Calculated properties

## orthorhombic Mn2Pt5Ge in Pbam
r2SCAN results
Mn 3d electron count per atom (filled states): 5.5
occupied Mn 3d band center relative to the Fermi level: -3.14 eV
Pt 5d electron count per atom (filled states): 9.1
occupied Pt 5d band center relative to the Fermi level: -3.73 eV
Ge 4s electron count per atom (filled states): 1.4
occupied Ge 4s band center relative to the Fermi level: -10.13 eV

## hexagonal CaCuSn in P-6m2
r2SCAN results
absorption cross section per unit volume of a small sphere in water from 400 to 700 nm: 21 μm²/μm³
absorption cross section per unit volume of a small sphere in water from 700 to 1350 nm: 5.2 μm²/μm³